At the HSE06 hybrid DFT level, the N_O-Ca_Hf complex in monoclinic hafnium(IV) oxide (charge +2, spin 1/2, on the O site with 3 Hf at a mean 2.08 Å, about C1 symmetry, nucleus: O with 3 Hf at 2.13 to 2.20 Å and 1 Ca at 2.32 Å, 2.68 Å from the atom with the most spin) shows a principal component of A(¹⁷O) with the smallest absolute value of 0.14 MHz, an intermediate-magnitude principal value of the ¹⁷O hyperfine tensor of 0.20 MHz, a ¹⁷O principal hyperfine coupling constant (largest in magnitude) of -9.45 MHz and a core-polarization contribution to the ¹⁷O isotropic hyperfine coupling constant of 2.40 MHz. At the LAK on r2SCAN geometries level, an In atom (bonded to 5 O; 3.22 Å from the defect) at an O vacancy (charge 0; the missing O was bonded to 3 In; nearest metals In at 1.7 Å, In at 2.0 Å, In at 2.2 Å, In at 3.2 Å and In at 3.3 Å) in a-In-Ga-O (cation ratio In:Ga = 2:1) (remark: such values missed their lab check, which had only other elements; a learned potential made the glass) shows a ¹¹⁵In C_Q of 398 MHz. According to DD-r2SCAN, a Zn_Zr center in monoclinic zirconium(IV) oxide [P2_1/c] (spin magnetic moments of 1 and 0 μB in charge states -1 and -2, respectively) (remark: one charge is never the lowest (negative U); the carrier changes its orbital on the way; such barriers missed their lab check, and real ones can be far lower) has an E_b,n (classical, CC diagram, q = -1 before capture) of 1.64 eV and a Marcus activation energy for electron capture by the defect in charge state -1 of 1.99 eV. According to RPBE, diffusion of the interstitial H along the coincidence interface of Si-terminated NiSi2(111) with O-terminated α-quartz SiO2(0001) (7:4 coincidence cell, rotation angle 19.1°, SiO2 strained by 2.4% and 2.4%) (remark: the same calculation in r2SCAN missed its lab check; an idealized interface; may depend on the cell's width; some host atoms leave their sites in the lowest form) has a segregation energy referenced to the identical defect in bulk NiSi2 (negative values favor segregation) of -1.73 eV.